r2SCAN+rVV10 predicts that P42/nmc-phase HfO₂ (tetragonal) (-1% biaxial strain relative to the polar phase's (011) plane, lowest-energy orientation for this phase) (remark: the tetragonal cell is distorted, and is tetragonal only on average) has an effective coordination number of Hf of 6.4, a mean bond length of Hf of 2.128 Å, an effective coordination number of O of 3.2 and a mean bond length of O of 2.129 Å.

DD-PBE0 predicts that Cl on O's site in amorphous InGaZnO4 of low density (5.24 g/cm³) (mean over sites, Fermi level at the conduction band minimum, against ½Cl2 and ½O2) (remark: a learned potential made the glass; not checked against measurements; some of its traps are shallow in r2SCAN, and may ionise in a larger cell) has a formation energy (charge -1) of 2.05 eV.